Computed values

When C1 Ge2 Si3 [Imm2, #44] (+2% uniaxial deformation along [010]) is calculated with PBE, the d_max from Ge to its first coordination shell is 2.437 Å and the mean strain normal to the load axis is -0.429 %.
When Ge1 O8 Si3 [Immm, #71] is calculated with SevenNet-l3i5 (machine-learned potential), the enthalpy of formation is -2.35 eV per atom.
When 3R-WS2 [R3m] (+0.8% uniaxial strain along [11-20]) is calculated with GFN1-xTB (tight binding), the strain energy E_s is 0.655 meV/atom and the stress along the uniaxial loading direction (positive for tension) is 1.521 GPa.
We ran PBE on HfZrO₄ (HZO) [Cmmm, #65] and found that its cell volume per atom is 12.8 Å³ per atom.
We ran MACE-MPA-0 (machine-learned potential) on Cl2 Co1 F2 Mn1 [Cmmm, #65] and found that its lowest q = 0 optical phonon frequency ν_opt (minus sign if imaginary) is 81.92 cm⁻¹.
When hexagonal sodium bismuthide [P6₃/mmc, #194] is calculated with PBE, the bulk modulus K is 18 GPa.
We ran r2SCAN+rVV10 on Hf1 Pd4 Se5 Te5 [P3m1, #156] and found that its cell volume per atom is 23.5 Å³ per atom.
When MgPbSe2 [R-3m] is calculated with LDA, the elastic stiffness c33 is 102.3 GPa, the elastic stiffness c44 is 45.32 GPa, the Hill-averaged Poisson ratio is 0.273, the v_L (polycrystal) is 4.019 km s⁻¹, the speed of sound (shear waves, polycrystal) is 2.248 km s⁻¹ and the Debye temperature derived from elastic moduli is 257.8 K.
When PbSrNb2O6 [I-42m] is calculated with MACE-MPA-0 (machine-learned potential) (remark: without LO-TO splitting), the maximum zone-center phonon frequency (no LO-TO splitting) is 596 cm⁻¹.
We ran LDA on TaW3S8 [Cm] (+2% biaxial strain in the (100) plane, other dimensions held) (remark: doubtful) and found that its electronic DOS in a window of about ±0.4 eV centered on the Fermi energy is 0.209 states/eV per atom.
We ran MACE-MPA-0 (machine-learned potential) on Al1 In1 P1 Sb1 [Pmm2, #25] and found that its cell volume per atom is 27.6 Å³ per atom.
We ran PBEsol on Al1 Cu2 Ga1 O4 [P-3m1, #164] (-1% uniaxial deformation along [11-20]) and found that its conduction-band effective mass is 0.54 m0.